Q: What does r2SCAN+rVV10 give for amorphous IGZO (Zn:Ga:In = 69:22:9) (remark: a learned potential made the glass)?
A: The average Z*(Ga) is 2.80 e, the average Z*(In) is 3.11 e, the average Z*(O) is -2.03 e and the average Z*(Zn) is 2.09 e.

Task: estimate the r2SCAN+rVV10 result for amorphous boron silicon phosphorus oxide (B0.49Si0.4P0.11O1.81) (remark: a learned potential made the glass).
Answer: average Z*(B) 2.31 e, average Z*(O) -1.56 e, average Z*(P) 3.41 e and average Z*(Si) 3.26 e

Task: estimate the r2SCAN+rVV10 result for amorphous Se-Sb-Ge (12 at.% Sb and 7 at.% Ge, balance Se) (remark: a learned potential made the glass).
Answer: average Z*(Ge) 2.40 e, average Z*(Sb) 2.92 e and average Z*(Se) -0.64 e

Task: estimate the r2SCAN+rVV10 result for amorphous Si95Al5 oxynitride with 95% N (remark: a learned potential made the glass).
Answer: average Z*(Al) 2.84 e, average Z*(N) -2.45 e, average Z*(O) -2.11 e and average Z*(Si) 3.28 e

Q: What does r2SCAN+rVV10 give for amorphous Se-Si-Sb-As (27 at.% Si, 8 at.% Sb and 7 at.% As, balance Se) (remark: a learned potential made the glass)?
A: The average Z*(As) is 0.08 e, the average Z*(Sb) is 1.68 e, the average Z*(Se) is -1.28 e and the average Z*(Si) is 2.15 e.

Q: What does r2SCAN+rVV10 give for amorphous Ge35Sn15Te35Se15 (remark: a learned potential made the glass)?
A: The average Z*(Ge) is 2.07 e, the average Z*(Se) is -2.79 e, the average Z*(Sn) is 3.44 e and the average Z*(Te) is -2.38 e.

Task: estimate the r2SCAN+rVV10 result for amorphous Al28.1Si5.6Hf3.6La2.8O50.3N9.6 (remark: a learned potential made the glass).
Answer: average Z*(Al) 2.76 e, average Z*(Hf) 4.44 e, average Z*(La) 4.00 e, average Z*(N) -2.27 e, average Z*(O) -1.99 e and average Z*(Si) 3.16 e

Task: estimate the r2SCAN+rVV10 result for amorphous zinc silicon tungsten oxide (Zn0.51Si0.3W0.19O1.68) (remark: a learned potential made the glass).
Answer: average Z*(O) -1.79 e, average Z*(Si) 3.28 e, average Z*(W) 4.68 e and average Z*(Zn) 2.21 e